Simulation summary

## the transition state of the gas-phase oxygen transfer Cu(acac) + N2O → CuO(acac) + N2, triplet path, step 1 of 2; acac: acetylacetonate
ωB97X-D3(BJ) results
magnitude of the imaginary frequency: 58 cm-1
Cu-N distance (additional bond between the two reactants): 1.92 Å
Cu-N Mayer bond order (additional bond between the two reactants): 0.77
total Hirshfeld charge on the first reactant's atoms: 0.47 e
net spin population on the first reactant's atoms: 1.01

## m-HfO2(010) between W(110) electrodes, Hf atom (bonded to 5 O at 2.08 to 2.18 Å and 1 W at 3.15 Å; 4.3 Å from the defect's centre; 3.0 Å into the monoclinic HfO2(010) from the electrode's outer plane) at N on O's site (1.5 Å outside the electrode's outer plane) in a stack
r2SCAN ΔSCF results
remark: atoms' shifts narrowly missed their lab check; one small model of the interface; atoms move off their sites; a final state screened by an electron from the metal, up to 1 eV under the poorly screened one; the oxide's binding energies are probably too high
difference of the Hf 4f binding energy from that of gaseous HfF4 (the solid's counted from the Fermi level, and the gas's from the vacuum level): -8.91 eV